First-principles data

Compound	System	Method	Remark	Total energy relative to the ferroelectric orthorhombic (Pca2_1) film [meV per formula unit]
antipolar orthorhombic (Pbca) ZrO2 with Sc on 6.25% of the cation sites and compensating vacancies on 1.56% of the O sites	clamped to the polar phase's (001) plane at -3% biaxial strain, in its own lowest orientation, one quasi-random Zr30Sc2O63 cell	HSE06 on r2SCAN+rVV10 geometries	not checked against measurements	-71.5
antipolar orthorhombic (Pbca) Hf0.5Zr0.5O2 doped with 6.25 cat.% Ce	polar-phase (111) in-plane lattice, ε∥ = 0%, this phase in its lowest-energy epitaxial orientation, single quasirandom Hf15Zr15Ce2O64 supercell	PBEsol	not checked against measurements	-9.3
polar orthorhombic (Pca21) HfO2	clamped to the polar phase's (101) plane at +2% biaxial strain, in its own lowest orientation	r2SCAN	not checked against measurements	0.0
monoclinic (P21/c) ZrO2 with Ca on 3.12% of the cation sites and compensating vacancies on 1.56% of the O sites	clamped to the polar phase's (111) plane at +2% biaxial strain, in its own lowest orientation, one quasi-random Zr31CaO63 cell	r2SCAN+rVV10	not checked against measurements	-7.9
tetragonal P42/nmc ZrO2 with Gd substituting 6.25% of the cation sites and charge-compensating vacancies on 1.56% of the O sites	polar-phase (111) in-plane lattice, ε∥ = 0%, this phase in its lowest-energy epitaxial orientation, single quasirandom Zr30Gd2O63 supercell	r2SCAN	the same calculation in r2SCAN+rVV10 missed its lab check	6.0
tetragonal P42/nmc HfO2 with Al substituting 6.25% of the cation sites and charge-compensating vacancies on 1.56% of the O sites	polar-phase (111) in-plane lattice, ε∥ = 0%, this phase in its lowest-energy epitaxial orientation, single quasirandom Hf30Al2O63 supercell	LDA	the same calculation in r2SCAN+rVV10 missed its lab check; the tetragonal cell is distorted, and is tetragonal only on average	20.0
polar orthorhombic (Pca21) Hf0.5Zr0.5O2 with Sc on 6.25% of the cation sites and compensating vacancies on 1.56% of the O sites	polar-phase (001) in-plane lattice, ε∥ = +3%, this phase in its lowest-energy epitaxial orientation, single quasirandom Hf15Zr15Sc2O63 supercell	r2SCAN+rVV10	not checked against measurements	-25.0
antipolar orthorhombic (Pbca) ZrO2 with Ce on 6.25% of the cation sites	clamped to the polar phase's (111) plane at -1% biaxial strain, in its own lowest orientation, one quasi-random Zr30Ce2O64 cell	HSE06 on r2SCAN+rVV10 geometries	not checked against measurements	-4.5